Computed values

According to DFT-r2SCAN, MgPtAuZn in No. 119 has a permittivity at 633 nm (ε1) of -9.8 and a permittivity at 633 nm (ε2) of 11.
At the DFT-r2SCAN level, Ti₂Mn₃Si in No. 194 shows a permittivity at 633 nm (ε1) of -0.06 and a permittivity at 633 nm (ε2) of 26.
At the DFT-r2SCAN level, La₃Cu₂Sn₇ in No. 65 shows a permittivity at 633 nm (ε1) of -4.9 and a permittivity at 633 nm (ε2) of 21.
At the DFT-r2SCAN level, IrGa in C2/m shows a permittivity at 633 nm (ε1) of 7.1 and a permittivity at 633 nm (ε2) of 19.
According to DFT-r2SCAN, ScMg2Pt in F-43m has a permittivity at 633 nm (ε1) of 2.8 and a permittivity at 633 nm (ε2) of 9.5.
At the DFT-r2SCAN level, ScAgAu₄ in No. 12 shows a permittivity at 633 nm (ε1) of -3.4 and a permittivity at 633 nm (ε2) of 13.
According to DFT-r2SCAN, MgAgAu₁₄ in No. 123 has a permittivity at 633 nm (ε1) of -13 and a permittivity at 633 nm (ε2) of 2.7.
According to DFT-r2SCAN, ZrGeAs in Pnma has a permittivity at 633 nm (ε1) of 15 and a permittivity at 633 nm (ε2) of 14.